First-principles data

Within MS0, Mg3Zn5S3O2SeTe2 in Pmm2, no. 25 (remark: doubtful: it includes the strain energy of another functional's geometry) is found to have an excess enthalpy over a mechanical mixture of Pmm2 Zn8S3O2SeTe2 and Pmm2 Mg8S3O2SeTe2 of -22.99 meV/atom.